DFT results

An O atom (of a hydroxyl; neighbours Zn at 2.04 Å (which has 5 O), In at 2.23 Å (5 O), In at 2.36 Å (6 O); H at 0.992 Å; 0.99 Å from the defect) at interstitial H (charge +1; as a hydroxyl; nearest metals Zn at 2.4 Å, In at 2.6 Å, Zn at 2.7 Å, In at 2.7 Å and In at 2.8 Å) in amorphous In-Zn oxide (In:Zn = 5:1) (1 eV broadening, energy scale calibrated to ZnO's measured peak) was studied in r2SCAN with a full core hole (remark: not checked against measurements; a learned potential made the glass), where its O K-edge XANES peak cross-section (only peak) equals 1.39 Mb.

An O atom (neighbours Zn at 1.95 Å (which has 4 O), Zn at 2.14 Å (4 O), In at 2.16 Å (5 O), In at 2.25 Å (5 O); 2.63 Å from the defect) at an O vacancy (charge 0; the missing O was bonded to 1 In and 3 Zn; nearest metals In at 1.7 Å, Zn at 2.0 Å, Zn at 2.3 Å, Zn at 2.5 Å and Zn at 3.4 Å) in amorphous 3:1:2 indium-gallium-zinc oxide (1 eV broadening, energy scale calibrated to ZnO's measured peak) was studied in r2SCAN with half a core hole (remark: not checked against measurements; a learned potential made the glass; it may ionize in a larger cell), where its peak absorption cross section at the oxygen K edge (1st peak out of 4) equals 1.04 Mb, its O K-edge XANES peak height (absolute cross section, 2nd of 4 peaks) equals 0.90 Mb, its oxygen K-edge X-ray absorption cross section at peak 3 of 4 equals 0.73 Mb and its photoabsorption cross-section σ at O K-edge peak 4 of 4 equals 0.49 Mb.

Within r2SCAN with a full core hole, an O atom (of a hydroxyl; neighbours In at 2.10 Å (which has 6 O), In at 2.12 Å (6 O); H at 0.982 Å; 0.98 Å from the defect) at interstitial H (charge +1; as a hydroxyl; nearest metals In at 2.5 Å, In at 2.5 Å, In at 2.6 Å, In at 2.9 Å and Ga at 3.0 Å) in amorphous ternary oxide containing indium and gallium in a mole ratio of 2 to 1 (1 eV broadening, energy scale calibrated to ZnO's measured peak) (remark: not checked against measurements; a learned potential made the glass) is found to have a peak absorption cross section at the oxygen K edge (1st peak out of 4) of 0.63 Mb, an O K-edge XANES peak height (absolute cross section, 2nd of 4 peaks) of 1.14 Mb, an oxygen K-edge X-ray absorption cross section at peak 3 of 4 of 0.78 Mb and a photoabsorption cross-section σ at O K-edge peak 4 of 4 of 0.38 Mb.

An O atom (neighbours Ga at 1.81 Å (which has 4 O), Zn at 1.93 Å (4 O), Zn at 2.01 Å (4 O)) in amorphous ternary oxide containing gallium and zinc in a mole ratio of 2 to 1 (defect-free, quenched sample 4, 1 eV broadening, energy scale calibrated to ZnO's measured peak) was studied in r2SCAN with half a core hole (remark: not checked against measurements; a learned potential made the glass), where its peak absorption cross section at the oxygen K edge (1st peak out of 2) equals 1.03 Mb and its O K-edge XANES peak height (absolute cross section, 2nd of 2 peaks) equals 1.13 Mb.

Within r2SCAN with half a core hole, an O atom (neighbours Ga at 1.87 Å (which has 4 O), Zn at 1.89 Å (4 O), Zn at 2.02 Å (4 O)) in amorphous ternary oxide containing gallium and zinc in a mole ratio of 1 to 2 (defect-free, quenched sample 4, rearranged to a lower form, 1 eV broadening, energy scale calibrated to ZnO's measured peak) (remark: not checked against measurements; a learned potential made the glass) is found to have a peak absorption cross section at the oxygen K edge (1st peak out of 4) of 1.27 Mb, an O K-edge XANES peak height (absolute cross section, 2nd of 4 peaks) of 1.00 Mb, an oxygen K-edge X-ray absorption cross section at peak 3 of 4 of 0.71 Mb and a photoabsorption cross-section σ at O K-edge peak 4 of 4 of 0.57 Mb.

An O atom (of a hydroxyl; neighbours Ga at 2.04 Å (which has 5 O), In at 2.22 Å (6 O), In at 2.41 Å (6 O); H at 0.972 Å; 0.97 Å from the defect) at interstitial H (charge +1; as a hydroxyl; nearest metals Ga at 2.5 Å, In at 2.6 Å, In at 2.8 Å, In at 3.1 Å and In at 3.3 Å) in amorphous 3:2:1 indium-gallium-zinc oxide (1 eV broadening, energy scale calibrated to ZnO's measured peak) was studied in LAK with a full core hole on r2SCAN geometries (remark: not checked against measurements; a learned potential made the glass), where its peak absorption cross section at the oxygen K edge (1st peak out of 3) equals 1.44 Mb, its O K-edge XANES peak height (absolute cross section, 2nd of 3 peaks) equals 0.80 Mb and its oxygen K-edge X-ray absorption cross section at peak 3 of 3 equals 0.69 Mb.

Within LAK with a full core hole on r2SCAN geometries, an O atom (neighbours Ga at 1.84 Å (which has 4 O), Ga at 1.85 Å (4 O), In at 2.20 Å (6 O)) in amorphous ternary oxide containing indium and gallium in a mole ratio of 1 to 1 (defect-free, quenched sample 6, 1 eV broadening, energy scale calibrated to ZnO's measured peak) (remark: not checked against measurements; a learned potential made the glass) is found to have a peak absorption cross section at the oxygen K edge (1st peak out of 3) of 0.98 Mb, an O K-edge XANES peak height (absolute cross section, 2nd of 3 peaks) of 0.98 Mb and an oxygen K-edge X-ray absorption cross section at peak 3 of 3 of 0.38 Mb.

Within r2SCAN with a full core hole, an O atom (of a hydroxyl; neighbours Ga at 1.91 Å (which has 4 O), Ga at 1.94 Å (5 O); H at 0.970 Å; 0.97 Å from the defect) at interstitial H (charge +1; as a hydroxyl; nearest metals Ga at 2.4 Å, Ga at 2.5 Å, Ga at 2.9 Å, Ga at 3.0 Å and Ga at 3.0 Å) in amorphous ternary oxide containing gallium and zinc in a mole ratio of 5 to 1 (1 eV broadening, energy scale calibrated to ZnO's measured peak) (remark: not checked against measurements; a learned potential made the glass) is found to have a peak absorption cross section at the oxygen K edge (1st peak out of 2) of 1.85 Mb and an O K-edge XANES peak height (absolute cross section, 2nd of 2 peaks) of 0.74 Mb.

Within LAK with a full core hole on r2SCAN geometries, an O atom (neighbours Ga at 1.91 Å (which has 4 O), Zn at 1.98 Å (4 O), In at 2.12 Å (6 O), In at 2.24 Å (5 O)) in amorphous 1:4:1 indium-gallium-zinc oxide (defect-free, quenched sample 7, 1 eV broadening, energy scale calibrated to ZnO's measured peak) (remark: not checked against measurements; a learned potential made the glass) is found to have a peak absorption cross section at the oxygen K edge (1st peak out of 2) of 1.12 Mb and an O K-edge XANES peak height (absolute cross section, 2nd of 2 peaks) of 0.98 Mb.

An O atom (neighbours Ga at 1.85 Å (which has 5 O), Ga at 1.97 Å (5 O), Zn at 2.00 Å (5 O)) in amorphous ternary oxide containing gallium and zinc in a mole ratio of 1 to 1 (defect-free, quenched sample 5, 1 eV broadening, energy scale calibrated to ZnO's measured peak) was studied in r2SCAN with half a core hole (remark: not checked against measurements; a learned potential made the glass), where its peak absorption cross section at the oxygen K edge (1st peak out of 4) equals 1.01 Mb, its O K-edge XANES peak height (absolute cross section, 2nd of 4 peaks) equals 0.84 Mb, its oxygen K-edge X-ray absorption cross section at peak 3 of 4 equals 0.91 Mb and its photoabsorption cross-section σ at O K-edge peak 4 of 4 equals 0.81 Mb.

An O atom (of a hydroxyl; neighbours Ga at 1.89 Å (which has 4 O), Ga at 2.00 Å (5 O); H at 0.967 Å; 0.97 Å from the defect) at interstitial H (charge +1; as a hydroxyl; nearest metals Ga at 2.5 Å, Ga at 2.5 Å, Ga at 2.7 Å, Ga at 2.8 Å and Ga at 3.1 Å) in amorphous ternary oxide containing indium and gallium in a mole ratio of 1 to 5 (1 eV broadening, energy scale calibrated to ZnO's measured peak) was studied in r2SCAN with half a core hole (remark: not checked against measurements; a learned potential made the glass), where its peak absorption cross section at the oxygen K edge (1st peak out of 3) equals 1.13 Mb, its O K-edge XANES peak height (absolute cross section, 2nd of 3 peaks) equals 0.95 Mb and its oxygen K-edge X-ray absorption cross section at peak 3 of 3 equals 0.81 Mb.

Within LAK with a full core hole on r2SCAN geometries, an O atom (neighbours Zn at 1.91 Å (which has 4 O), Zn at 1.93 Å (4 O), In at 2.02 Å (5 O)) in amorphous In-Zn oxide (In:Zn = 1:5) (defect-free, quenched sample 6, 1 eV broadening, energy scale calibrated to ZnO's measured peak) (remark: not checked against measurements; a learned potential made the glass) is found to have a peak absorption cross section at the oxygen K edge (1st peak out of 4) of 0.73 Mb, an O K-edge XANES peak height (absolute cross section, 2nd of 4 peaks) of 0.75 Mb, an oxygen K-edge X-ray absorption cross section at peak 3 of 4 of 0.65 Mb and a photoabsorption cross-section σ at O K-edge peak 4 of 4 of 0.42 Mb.